[r2SCAN ΔSCF on r2SCAN+rVV10 geometries] adsorbate-free Co (0001) facet, surface Co atom (bonded to H and 9 Co; level with the adsorbate-free surface's top heavy atom; one of 4 alike) beside reacted H2S (split into S (on Co) and 2 × H (on Co)), surface concentration Γ = 1.19 nm⁻² (remark: other products may be lower; about the mean of a spin-split line): Co 2p3/2 binding energy shift relative to the substrate peak = -0.02 eV, initial-state term of ΔEB(Co 2p3/2) relative to the substrate line = -0.03 eV, final-state contribution to the Co 2p3/2 core-level shift relative to the substrate peak = 0.01 eV